Simulation summary

- rutile tin(IV) oxide [P42/mnm], palladium-for-tin substitution, charge +1, spin 1/2, about C2v symmetry, nucleus: Sn with 6 O at 2.06 to 2.13 Å, 4.84 Å from the atom with the most spin: DD-PBE0 on HSE06 geometries (remark: the isotropic part lacks core polarization) a_iso(¹¹⁹Sn) 5.33 MHz, anisotropic ¹¹⁹Sn hyperfine coupling constant b (A∥ = a + 2b) 0.15 MHz